Simulation summary

| Formula | Functional | Remark | Barrier for replacement of a surface-layer atom by the adatom (exchange process) [eV] |
|---|---|---|---|
| a single Cu adatom on one layer of pseudomorphic Ru on Ta(110) | r2SCAN+rVV10 | not checked against measurements; the slab's magnetism may be an artefact; the clean slab's structure differs between functionals; the added element's arrangement is assumed | 0.586 |
| Ni/Rh(100) (single adatom) | r2SCAN+rVV10 | this method missed its lab check on barriers; the program warned about an electronic state | 1.305 |